DFT results

Task: estimate the r2SCAN result for a-Al2O3/a-SiO2 interface with a nearby oxygen vacancy (a-Al2O3 side, 2.1 Å from interface 2, site with 3 Al nearest neighbors) (remark: one site in one model; a metastable level in HSE06; includes a wider rearrangement of the stack; not converged with the cell's size; a lower structure may be missing; the same calculation in HSE06 missed its lab check).
Answer: ε(+2/+1) − E_VBM, a-Al2O3 2.81 eV